Within LAK on r2SCAN geometries, a Zn atom (bonded to 4 O at 1.89 to 2.06 Å) in low-density amorphous structure of InGaZnO$_4$ at 5.53 grams per cubic centimetre (quenched structure 3, no defects) (remark: such values missed their lab check; a learned potential made the glass) is found to have a zinc-67 quadrupolar coupling C_Q of -26.2 MHz.